Calculated properties

- Rh deposition on Rh(111) by thermal ALD with sequential exposures to the amidinate Rh(Me-amd)(CO)2 and to CH3CH2OH, doses: 10 Pa for 2 s then 100 Pa for 10 s, with 5 s purges, Me-amd: N,N'-dimethylacetamidinate: a mean-field microkinetic model on RPBE//rev-vdW-DF2 (worse than guessing on published processes) (remark: this model missed its lab check; the model has no sink for the precursor's carbon, so any that stays limits growth; unlimited, CVD-like growth from an endless supply of gas, with solid C favoured) net growth per cycle (GPC) of Rh at 100 °C 0.93 atoms/nm²